tetragonal HfSrO3, oxygen-site bromine (Br_O) (6-fold site), 1-in-18 replacement
functional: HSE06
remark: doubtful: it includes the strain energy of another functional's geometry
substitutional energy: 7.5 eV